Calculated properties

## tetracalcium phosphate (Ca$_{4}$O(PO$_{4}$)$_{2}$)
r2SCAN results
highest polar longitudinal frequency: 1138 cm-1

## cesium manganate (space group Pnma)
r2SCAN+U and HSE06 results
highest polar longitudinal frequency: 941 cm-1

## orthorhombic zirconium tungsten phosphate
r2SCAN results
highest polar longitudinal frequency: 1217 cm-1

## HgCdTe2 (space group Pnma)
r2SCAN and r2SCAN+rVV10 results
highest polar longitudinal frequency: 176 cm-1

## Ag2RuF6 (space group C2/m)
r2SCAN and HSE06 results
remark: has imaginary modes
highest polar longitudinal frequency: 655 cm-1

## Gd$_{2}$OSe$_{2}$ (space group Pnma)
r2SCAN and PBEsol results
highest polar longitudinal frequency: 481 cm-1

## YSc$_{3}$(BO$_{3}$)$_{4}$ (space group P-1)
r2SCAN results
highest polar longitudinal frequency: 1382 cm-1

## MgMnS2 (space group R3m)
r2SCAN and HSE06 results
highest polar longitudinal frequency: 405 cm-1

## RbDyS$_{2}$ (space group R-3m)
r2SCAN and r2SCAN+rVV10 results
highest polar longitudinal frequency: 297 cm-1

## AgC$_{2}$O$_{2}$ (space group P2$_{1}$/c)
r2SCAN and r2SCAN+rVV10 results
highest polar longitudinal frequency: 1622 cm-1

## RbEu$_{3}$F$_{10}$ (space group Fm-3m)
r2SCAN and HSE06 results
highest polar longitudinal frequency: 518 cm-1

## Ba2BiIrO6 (space group P-1)
PBEsol+U results
highest polar longitudinal frequency: 587 cm-1

## Cd$_{2}$P$_{3}$I (space group C2/c)
r2SCAN results
highest polar longitudinal frequency: 438 cm-1

## cobalt dioxide (space group C2/m)
r2SCAN+U+rVV10 and HSE06 results
highest polar longitudinal frequency: 736 cm-1

## xenotime-type scandium arsenate
r2SCAN results
highest polar longitudinal frequency: 951 cm-1

## barium pyroborate (space group P-1)
r2SCAN results
highest polar longitudinal frequency: 1470 cm-1